Computed values

| Compound | Symmetry | Method | Remark | Formation energy [eV/atom] |
|---|---|---|---|---|
| AuTi4AsO2 | P-6m2, hexagonal | revTPSS | doubtful: it includes the strain energy of another functional's geometry | -1.5 |
| Nb2Ru2GeSi | Pmc21 | PET-OMat-S (machine-learned potential) | - | -0.5 |